Q: What does DFT (r2SCAN) give for YMgIr (Pnma)?
A: The elastic constant (C44) is 49.2 GPa, the elastic constant (C55) is 37.7 GPa and the elastic constant (C66) is 46.6 GPa.

Task: estimate the DFT (r2SCAN) result for PdPtB (P2/m).
Answer: elastic constant (C11) 247 GPa, elastic constant (C12) 174 GPa, elastic constant (C13) 215 GPa, elastic constant (C22) 296 GPa, elastic constant (C23) 160 GPa and elastic constant (C33) 263 GPa

Task: estimate the r2SCAN+rVV10 result for C$_{13}$H$_{15}$BrO$_3$ (P2$_1$).
Answer: elastic constant (C44) 8.5 GPa, elastic constant (C55) 6.5 GPa, elastic constant (C66) 6.3 GPa, elastic constant (C15) -3.1 GPa, elastic constant (C25) -0.3 GPa and elastic constant (C35) -7.5 GPa

Task: estimate the DFT (r2SCAN) result for Ti$_2$MoCu (P4/mmm).
Answer: elastic constant (C11) 235 GPa, elastic constant (C12) 139 GPa, elastic constant (C13) 99.9 GPa, elastic constant (C33) 223 GPa, elastic constant (C44) 28.0 GPa and elastic constant (C66) 38.2 GPa

Q: What does DFT (r2SCAN) give for La2RuGa2 (C2/m)?
A: The elastic constant (C44) is 37.0 GPa, the elastic constant (C55) is 22.2 GPa, the elastic constant (C66) is 22.5 GPa, the elastic constant (C15) is -4.7 GPa, the elastic constant (C25) is 1.9 GPa and the elastic constant (C35) is 16.3 GPa.

Task: estimate the DFT (r2SCAN) result for Sr$_4$AgIn$_{12}$ (Im$\bar{3}$m).
Answer: elastic constant (C11) 69.6 GPa, elastic constant (C12) 25.8 GPa and elastic constant (C44) 20.3 GPa

Q: What does r2SCAN+U give for Fe$_2$(PO$_4$)Cl (C2/c)?
A: The elastic constant (C11) is 167 GPa, the elastic constant (C12) is 92.1 GPa, the elastic constant (C13) is 61.1 GPa, the elastic constant (C22) is 134 GPa, the elastic constant (C23) is 75.5 GPa and the elastic constant (C33) is 116 GPa.

Task: estimate the DFT (r2SCAN) result for La3Al2 (Immm).
Answer: elastic constant (C44) 19.2 GPa, elastic constant (C55) 33.6 GPa and elastic constant (C66) 32.7 GPa

Q: What does DFT (r2SCAN) give for La$_3$Mn$_2$N$_6$ (I4/mmm)?
A: The elastic constant (C11) is 247 GPa, the elastic constant (C12) is 160 GPa, the elastic constant (C13) is 87.5 GPa, the elastic constant (C33) is 281 GPa, the elastic constant (C44) is 74.5 GPa and the elastic constant (C66) is 115 GPa.

Task: estimate the DFT (r2SCAN) result for Na4PuO4(OH)3·2H2O (P-1).
Answer: elastic constant (C24) -1.0 GPa, elastic constant (C25) -0.2 GPa, elastic constant (C26) -0.6 GPa, elastic constant (C34) -4.7 GPa, elastic constant (C35) -2.1 GPa and elastic constant (C36) 1.9 GPa

Q: What does DFT (r2SCAN) give for Pr$_3$Ni$_4$Ge$_4$ (Immm)?
A: The elastic constant (C44) is 51.3 GPa, the elastic constant (C55) is 34.0 GPa and the elastic constant (C66) is 44.4 GPa.

Task: estimate the DFT (r2SCAN) result for LaAg$_2$InF$_8$ (P2/m).
Answer: elastic constant (C44) 16.5 GPa, elastic constant (C55) 11.8 GPa, elastic constant (C66) 33.5 GPa, elastic constant (C15) 14.7 GPa, elastic constant (C25) 1.7 GPa and elastic constant (C35) -4.1 GPa

Task: estimate the DFT (r2SCAN) result for Ti$_2$Sn$_3$ (Cmce).
Answer: elastic constant (C44) 55.2 GPa, elastic constant (C55) 47.2 GPa and elastic constant (C66) 42.6 GPa

Q: What does DFT (r2SCAN) give for Sr$_2$AuSi$_3$ (Fmmm)?
A: The elastic constant (C44) is 38.5 GPa, the elastic constant (C55) is 70.3 GPa and the elastic constant (C66) is 38.2 GPa.

Q: What does DFT (r2SCAN) give for Ca$_2$MgO$_3$ (Immm)?
A: The elastic constant (C44) is 88.6 GPa, the elastic constant (C55) is 76.6 GPa and the elastic constant (C66) is 89.9 GPa.

Q: What does DFT (r2SCAN) give for Ti$_4$SiN$_2$ (Cmcm)?
A: The elastic constant (C11) is 320 GPa, the elastic constant (C12) is 146 GPa, the elastic constant (C13) is 142 GPa, the elastic constant (C22) is 310 GPa, the elastic constant (C23) is 146 GPa and the elastic constant (C33) is 355 GPa.

Task: estimate the r2SCAN+U result for MoO(SO4) (P-1).
Answer: elastic constant (C11) 120 GPa, elastic constant (C12) 49.3 GPa, elastic constant (C13) 65.6 GPa, elastic constant (C22) 108 GPa, elastic constant (C23) 55.7 GPa and elastic constant (C33) 209 GPa

Task: estimate the r2SCAN+rVV10 result for NH$_4$Gd(C$_2$O$_4$)$_2$·H$_2$O (P2/c).
Answer: elastic constant (C11) 41.6 GPa, elastic constant (C12) 23.1 GPa, elastic constant (C13) 28.7 GPa, elastic constant (C22) 53.1 GPa, elastic constant (C23) 16.7 GPa and elastic constant (C33) 39.5 GPa

Task: estimate the DFT (r2SCAN) result for Ti$_3$PN (Cmcm).
Answer: elastic constant (C44) 126 GPa, elastic constant (C55) 148 GPa and elastic constant (C66) 162 GPa

Task: estimate the r2SCAN+rVV10 result for PtPS$_4$ (P$\bar{1}$).
Answer: elastic constant (C45) -8.9 GPa, elastic constant (C46) -6.9 GPa and elastic constant (C56) 11.3 GPa

Q: What does DFT (r2SCAN) give for β-Li2TiO3 (C2/c)?
A: The elastic constant (C46) is 25.6 GPa.

Q: What does DFT (r2SCAN) give for TbRhGe$_2$ (Immm)?
A: The elastic constant (C44) is 60.8 GPa, the elastic constant (C55) is 37.0 GPa and the elastic constant (C66) is 57.7 GPa.

Q: What does r2SCAN+rVV10 give for MnSbSe$_2$Br (Pnma)?
A: The elastic constant (C44) is 30.2 GPa, the elastic constant (C55) is 21.4 GPa and the elastic constant (C66) is 21.7 GPa.

Q: What does r2SCAN+rVV10 give for AsN$_2$Se$_2$ (C2/m)?
A: The elastic constant (C44) is 3.5 GPa, the elastic constant (C55) is 3.4 GPa, the elastic constant (C66) is 18.1 GPa, the elastic constant (C15) is -2.0 GPa, the elastic constant (C25) is 2.4 GPa and the elastic constant (C35) is -0.9 GPa.